* hydroxylated (101) surface of α-cristobalite SiO₂, 4.9 OH nm⁻², all single silanols, reaction O-Fe(acac)2* + H2O → O-Fe(OH)(acac)* + Hacac (co-reactant's ligand exchange; following O-H* + Fe(acac)3 → O-Fe(acac)2* + Hacac; the grafted Fe is bonded to one O of the surface), 1.63 nm² cell: r²SCAN+rVV10 Fe-O distance at the transition state (a bond that the reaction forms) 2.04 Å, H-O distance at the transition state (a bond that the reaction forms, shorter of two) 1.10 Å, H-O distance at the transition state (a bond that the reaction forms, longer of two) 1.16 Å, O-H distance at the transition state (a bond that the reaction breaks, shorter of two) 1.28 Å, O-H distance at the transition state (a bond that the reaction breaks, longer of two) 1.33 Å, Fe-O distance at the transition state (a bond that the reaction breaks, shorter of two) 2.03 Å